Simulation summary

1. wurtzite aluminum nitride (space group No. 186), complex formed by a hafnium-on-aluminum substitution and a gallium-on-aluminum substitution, charge 0, spin 1/2, about C1 symmetry, nucleus: Al with 4 N at 1.87 to 1.89 Å, 3.27 Å from the atom with the most spin: DFT-HSE06 (remark: the isotropic part lacks core polarization) a_iso(²⁷Al) 33.7 MHz, ²⁷Al dipolar hyperfine coupling b (A∥ = a_iso + 2b) 1.58 MHz
2. α-Al2O3 (space group R-3c), C on O's site next to Ca on Al's site, charge 0, spin 1/2, about C1 symmetry, nucleus: Al with 5 O at 1.77 to 2.20 Å and 1 C at 1.94 Å, 1.94 Å from the atom with the most spin: DFT-HSE06 (remark: this charge is never the stable one; the isotropic part lacks core polarization) a_iso(²⁷Al) 97.7 MHz, ²⁷Al dipolar hyperfine coupling b (A∥ = a_iso + 2b) 10.1 MHz